Computed values

Ta(NtBu)(NEt2)3 adsorbed on bare Ir(111), coverage 0.63 per nm², intact / r²SCAN+rVV10 / shortest bond from adsorbate Ta to surface Ir: 2.54 Å / shortest bond from adsorbate N to surface Ir: 2.17 Å / largest change in Ta-N bond length on adsorption: 0.326 Å / largest change in C-N bond length on adsorption: 0.067 Å / largest change in C-H bond length on adsorption: 0.018 Å
amorphous Ga-Zn oxide (Ga:Zn = 5:1), Ga atom (bonded to 4 O; 3.09 Å from the defect) at an O vacancy (charge +2; the missing O was bonded to 2 Ga and 1 Zn; nearest metals Ga at 2.0 Å, Zn at 2.4 Å, Ga at 2.9 Å, Ga at 3.0 Å and Ga at 3.1 Å) / HSE06 on r²SCAN geometries (remark: such values missed their lab check; a learned potential made the glass; includes a lasting rearrangement of the glass) / quadrupole coupling C_Q of ⁷¹Ga: 19.3 MHz
adlayer of SiF on the Si-terminated (111) surface of CoSi2, 1.12 nm² cell / RPBE//rev-vdW-DF2 (remark: not checked against measurements; at best metastable in rev-vdW-DF2; lies above a mixture of thinner and denser layers in rev-vdW-DF2) / mean formation energy per adsorbate (12.6 per nm², against HF(g), SiH4(g) and H2(g)): -0.68 eV
gaseous Au(NH3), name: amminegold / binary-encounter-Bethe (BEB) theory on Hartree-Fock orbitals with an ωB97M-V threshold (remark: not checked against measurements; Hartree-Fock's electronic state may differ from DFT's) / total electron-impact ionization cross section at 8 eV: 0.298 Å² / total electron-impact ionization cross section at 10 eV: 0.776 Å² / total electron-impact ionization cross section at 12 eV: 1.43 Å² / total electron-impact ionization cross section at 15 eV: 2.82 Å² / total electron-impact ionization cross section at 20 eV: 4.82 Å² / total electron-impact ionization cross section at 30 eV: 7.53 Å²
(122) TB in NiSi (MnP structure) / PBEsol + Landauer transport (remark: the same calculation in r2SCAN missed its lab check on pure metals' clean boundaries) / specific resistance: 1.49 fΩ m² / mean electron reflection probability: 47.0 % / Landauer conductance per area: 0.3151 ×10¹⁵ S/m²
CpH adsorbed on Si-terminated HfSi(210) (axes b < c < a) / optB88-vdW//rev-vdW-DF2 (remark: the same calculation in rev-vdW-DF2 missed its lab check on binding energies) / harmonic free energy of adsorption at 10 Pa (200 °C): 0.22 eV / harmonic free energy of adsorption at 10 Pa (300 °C): 0.50 eV / harmonic free energy of adsorption at 10 Pa (400 °C): 0.77 eV
amorphous HfO2 on amorphous In2O3, Hf atom (bonded to 8 O at 2.10 to 2.35 Å; 4.4 Å into the amorphous HfO2 from the interface) in a stack / HSE06 ΔSCF (remark: atoms' shifts narrowly missed their lab check; one small model of the interface; the frozen core made Hf's shifts 21% too large in test molecules) / core-level Hf 4f binding-energy shift (relative to the mean line inside the amorphous HfO2): 0.09 eV
gas-phase reaction Ni(hfac)2 → Ni(hfac) + hfac, hfac: hexafluoroacetylacetonato / a collision-limit estimate on PBE0-D3(BJ) (remark: not checked against measurements; a ground state's spin is unsure) / log10 of an upper bound on the high-pressure rate constant in s⁻¹ (200 °C): -20.9 / log10 of an upper bound on the high-pressure rate constant in s⁻¹ (300 °C): -13.6 / log10 of an upper bound on the high-pressure rate constant in s⁻¹ (400 °C): -8.5
Al/Ni-terminated NiAl(110) with one Ni atom 0.2 Å below the surface replaced by Ta / rev-vdW-DF2 / height of Ta above the clean surface's top atoms: 0.14 Å / displacement of Ta from the lattice site: 0.34 Å / distance from Ta to the nearest Al: 2.64 Å / distance from Ta to the nearest Ni: 2.82 Å / Bader charge of Ta: -0.58 e / largest displacement of a host atom: 0.19 Å
non-crystalline In-Ga oxide of metal composition In:Ga = 2:1, O atom (bonded to 3 In and 1 Ga; 3.51 Å from the defect) at an O vacancy holding one H (charge +1; as H on metal; the missing O was bonded to 1 In and 2 Ga; nearest metals Ga at 2.1 Å, Ga at 2.5 Å, In at 3.1 Å, Ga at 3.2 Å and Ga at 3.6 Å) / r²SCAN (remark: not checked against measurements; a learned potential made the glass; without the cell's charged background, about 0.2 eV higher per unit of positive charge; with the core hole its sign may differ) / initial-state O 1s binding-energy shift (relative to its element's mean in the defect-free film): 0.68 eV / initial-state O 1s binding-energy shift (relative to the same atom without the defect): 0.13 eV
electron-induced fragmentation of a free CF3CH2OCF2CHF2 molecule into CHF2CF2O + CF3CH2⁺ + 2e⁻ with the ion in a rearranged structure, parent molecule: 1,1,2,2-tetrafluoroethyl 2,2,2-trifluoroethyl ether / ωB97M-V//ωB97X-D3(BJ) / thermochemical threshold energy at 0 K: 12.79 eV
scission of surface-bound Ru(CH2CHCHCH2)(CO) into surface-bound Ru(CH2CHCHCH2) and CO on Ru(0001) / rev-vdW-DF2 / Ru-C distance in the transition state (breaking bond): 2.58 Å / magnitude of the transition state's imaginary frequency (rigid slab): 72 cm-1 / net Bader charge on the adsorbate in the transition state: -0.18 e / zero-point correction to the forward barrier: 0.07 eV
hydroxylated low-quartz SiO2(0001) with 9.7 geminal Si-OH per nm², etch step (*O)2SiF(OH) + HF(g) + H2O(g) → (*O)SiF2(OH) + *OH + H2O(g) (HF breaking the Si-O back bond, with H2O as the proton's relay), 1.44 nm² cell / HSE06-D3(BJ)//r²SCAN+rVV10 (remark: r2SCAN+rVV10 missed its lab check on barriers; a higher saddle may lie on the way; the saddle covers only a later part of the step; the saddle covers only part of the step) / reverse barrier (from the adsorbed products): 0.66 eV
Ca and Ta co-doped wurtzite GaN (8.33% and 4.17% of cation sites, respectively), stress-free, one quasi-random Ga42Ca4Ta2N48 cell, single domain / HSE06 (remark: not checked against measurements) / piezoelectric constant e33: 0.96 C/m² / piezoelectric constant e31: -0.40 C/m² / piezoelectric constant e15: -0.28 C/m² / piezoelectric constant e31,f of a clamped film: -0.73 C/m²
an O vacancy near the interface of amorphous Al2O3 on amorphous SiO2, 5.9 Å into the amorphous SiO2 from interface 2, at a site bonded to 2 Si / HSE06 (remark: one site in one model; a metastable level; not converged with the cell's size; this method missed its lab check) / transition level above valence band of amorphous SiO2 (+1/0): 1.26 eV / transition level below conduction band of amorphous SiO2 (+1/0): 6.21 eV
Sc/Cl co-substituted anatase TiO2 with 1 Sc on the Ti sublattice and 1 Cl on the O sublattice per 8 f.u., lowest arrangement found, stress-free / r²SCAN+rVV10 (remark: this method missed its lab check; these methods wrongly put other TiO2 phases below rutile) / energy relative to the rutile phase: 81.8 meV per formula unit
Si0.5Ge0.5(100), with OH on each dimer's Si and H on its Ge, on alternate sides of the row, after replacing 0.8 OH per nm² by Cl, reaction OH(surface) + 1/2 Cl2(g) → Cl(surface) + 1/2 O2(g) + 1/2 H2(g), 1.23 nm² cell / HSE06//r²SCAN+rVV10 (remark: r2SCAN+rVV10 missed its lab check on metals; one random arrangement of the alloy) / mean reaction energy (from zero up to this coverage): 1.41 eV
the product complex of the gas-phase protolysis Ir(acac)(CO)2 + HCl → IrCl(CO)2 + Hacac, singlet; Hacac: acetylacetone (enol), acac: acetylacetonate / r²SCAN-D4//ωB97X-D3(BJ) (remark: not checked against measurements) / enthalpy at 298 K relative to the separated reactants: -42.8 kJ/mol
monoclinic HfO2 (space group P21/c), W dopant on a Hf site (WHf), net spin 1 μB at charge +1 and 2 μB at charge 0 / HISS (remark: the host also self-traps holes; such values missed their lab check) / emission width at 0 K (hole capture at charge 0): 0.56 eV
cubic Al (space group Fm-3m, cubic), substitutional Bi on the Al site at the (111) intrinsic stacking fault / r²SCAN (VASP) / Bader charge of Bi (on the site nearest the fault plane): -1.1 e / shortest Bi-Al distance (on the site nearest the fault plane): 2.938 Å / displacement of Bi off its site (on the site nearest the fault plane): 0.02 Å / Bader charge of Bi (far from the fault): -1.1 e / shortest Bi-Al distance (far from the fault): 2.937 Å / displacement of Bi off its site (far from the fault): 0.00 Å
Si-H oxidation of SiF3-H by HO2⁻(aq), 3 further explicit waters, etchant at 1 mol/L, multistep oxidation / LC-ωPBE-D3(BJ)/SMD//B3LYP-D4 (remark: this method missed its lab check; the change with temperature is unreliable) / log10 of the Eyring rate per bond in s⁻¹ (80 °C, 1 mol/L of etchant): -2.8
YCo2B2 (space group I4/mmm) / r²SCAN + Boltzmann transport (remark: this method missed its lab check) / phonon-limited resistivity at 673 K (along a): 39.2 μΩ cm / phonon-limited resistivity at 673 K (along c): 26.3 μΩ cm / phonon-limited resistivity at 673 K (averaged over directions): 33.7 μΩ cm
MoO3 adsorbed on the Mo (111) facet / r²SCAN+rVV10//rev-vdW-DF2 (remark: the same calculation in rev-vdW-DF2 missed its lab check on binding energies) / harmonic free energy of adsorption at 10 Pa (200 °C): -6.93 eV / harmonic free energy of adsorption at 10 Pa (300 °C): -6.64 eV / harmonic free energy of adsorption at 10 Pa (400 °C): -6.36 eV
the gas-phase dissociation SeMe(iPr) → Se(iPr) + CH3 / PBE0-D3(BJ)//ωB97X-D3(BJ) (remark: not checked against measurements) / bond dissociation energy at 0 K: 2.62 eV